DFT results

r2SCAN+rVV10 predicts that the reaction triazole → C2H2N3* + H* (by N-H scission; triazole = 1,2,4-triazole) on amorphous HfO2 surface bearing 6.7 OH groups per nm² (1.19 nm² cell) (remark: not checked against measurements; one patch of a glass that a learned potential made) has a ΔE_rxn (separated reactants → adsorbed products) of -1.15 eV.

r2SCAN+rVV10 predicts that the reaction [C2H3O2]* + Ru(dmpd)2 → dmpd* + [C2H3O2]Ru(dmpd) (Ru(dmpd)2 = bis(2,4-dimethylpentadienyl)ruthenium) at a full inhibitor layer of acetic acid (bound by AcOH + OH* → C2H3O2* + H2O; 3.4 per nm²) on amorphous SiO2 with 4.1 OH per nm² (1.45 nm² cell) (remark: not checked against measurements; one patch of a glass that a learned potential made; the by-product is still bonded; the slab has a lower form) has a reaction energy ΔEr from isolated reactants to the intermediate before by-product release of 0.06 eV.

r2SCAN+rVV10 gives the reaction H* + H* → H2(g) (recombinative desorption) at two neighbouring top atoms (Ga-H and Ga-H) on H-covered GaN(0001), with one Si atom in the nearest like top site that isn't bonded to the site (H on three top atoms in four, 1.05 nm² cell) (remark: not checked against measurements; its electronic state is in doubt) an E_rxn to fully separated products of 2.24 eV and a desorption energy of the gaseous product of 0.17 eV.

RPBE//rev-vdW-DF2 predicts that the elementary step NbI3* + * → NbI2* + I* on NbSi2(10-12) with Si termination (remark: this method puts whole depositions too far uphill; the surface itself rearranges) has a reaction energy at infinite separation of the adsorbed species of 0.03 eV.

rev-vdW-DF2 predicts that cyclo[C(C(CH)(CH2))CCHC(CH3)CHCH]* + O* → cyclo[C(C(CH)(CH2))CCHC(CH2)CHCH]* + OH* on Ru(10-15) (remark: not checked against measurements) has a reaction energy at infinite separation of the adsorbed species of -0.03 eV.

HSE06-D3(BJ)//r2SCAN+rVV10 predicts that the ligand transfer Cl* + Zn(C2H5)2 → C2H5* + ZnCl(C2H5), which hands C2H5 to a top Cu atom (originally bonded to 4 Cl) on CuCl2(001) slab (1.67 nm² cell) (remark: not checked against measurements; a lower magnetic state may exist) has a reaction energy from the separated reactants to the separated products, in the surface's lowest form found of 0.09 eV.

RPBE//rev-vdW-DF2 predicts that the surface reaction CH3N* → CH2N* + H* on the Si-terminated PtSi(011) surface (axes b < a < c) (remark: not checked against measurements; the surface itself rearranges) has a reaction energy at infinite separation of the adsorbed species of -0.43 eV.

r2SCAN+rVV10 predicts that the reaction Cl* + H* → HCl(g) (recombinative desorption; both atoms leave one Ge atom) with both atoms from the first of two neighbouring top atoms that aren't dimerised (GeH-Cl and GeH-H) on otherwise H-covered Si(001)-2×1, with its top two layers of Ge (2.36 nm² cell) (remark: not checked against measurements) has an E_rxn to fully separated products of 1.41 eV, a ΔE(ads. products), pre-desorption reaction energy of 1.19 eV and a desorption energy of the gaseous product of 0.21 eV.

RPBE//rev-vdW-DF2 gives the reaction CH2CH* → C2H2* + H* on Mo/N-terminated β-Mo2N(001) (remark: not checked against measurements) a reaction energy at infinite separation of the adsorbed species of 0.02 eV.

r2SCAN+rVV10 predicts that the reaction Mo(NtBu)2(NMe2)2 → Mo(NtBu)2(NMe2)* + NMe2* (Mo(NtBu)2(NMe2)2 = bis(tert-butylimido)bis(dimethylamido)molybdenum) at a full inhibitor layer of trimethoxy(propyl)silane (bound by Si(nPr)(OMe)3 → SiC5H13O2* + CH3O*; 1.7 per nm²) on bare TiN(100) (1.78 nm² cell) (remark: not checked against measurements; a product has no bond to the surface, and might desorb) has a ΔE_rxn (separated reactants → adsorbed products) of 0.21 eV.

RPBE//r2SCAN+rVV10 predicts that the etch step *Rh + *Br → RhBr(g) (the Rh is an adatom, and takes Br from the terrace) on Rh(111) with 1.0 Br per nm² on its terrace (0.99 nm² cell) (remark: not checked against measurements; its electronic state is in doubt; r2SCAN+rVV10's magnetism here may be an artefact) has a reaction energy with the adsorbed products as the final state of -0.10 eV.

rev-vdW-DF2 predicts that surface decomposition of CNH2* to CNH* + H* on the Si termination of tetragonal-phase MoSi2(112) (remark: not checked against measurements) has a reaction energy at infinite separation of the adsorbed species of -0.15 eV.

RPBE//rev-vdW-DF2 predicts that the elementary step RuH2* + * → RuH* + H* on RuAl(100) with Al termination (remark: this method puts whole depositions too far uphill) has a reaction energy at infinite separation of the adsorbed species of 0.78 eV.

rev-vdW-DF2 gives the reaction MoO(acac)2* → Mo(acac)2* + O* on Mo(321) (acac: acetylacetonate) (remark: this method puts whole depositions too far uphill) a reaction energy at infinite separation of the adsorbed species of -0.23 eV.

r2SCAN+rVV10//rev-vdW-DF2 predicts that the reaction SiH2N(CH3)2* → N(CH3)2* + SiH2* on Si-terminated HfSi(210) (axes b < c < a) (remark: not checked against measurements) has a reaction energy at infinite separation of the adsorbed species of 0.54 eV.

r2SCAN+rVV10//rev-vdW-DF2 gives the conversion of the adsorbates Al(CH3CH(CH2)CH3)3 and CuI into the adsorbates Al(CH3CH(CH2)CH3)3I and Cu on θ-CuAl2(001) terminated by aluminum (remark: this method puts whole depositions too far uphill; the surface itself rearranges) a reaction energy at infinite separation of the adsorbed species of 0.27 eV.